DFT results

| crystal | symmetry | system | method | remark | electronic density of states near the Fermi level (within about 0.2 eV) [states/eV per atom] |
|---|---|---|---|---|---|
| Mo2S3 | P21/m | +2.25% biaxial strain in the (001) plane | mBEEF | doubtful: the average over energy may be far from the value at the Fermi level itself, and can even change the other way | 0.383 |
| intermetallic SrCaMg2Ag4 | Pmm2, orthorhombic | +2.4% biaxial strain in the (010) plane, other dimensions held | r²SCAN-L | - | 0.475 |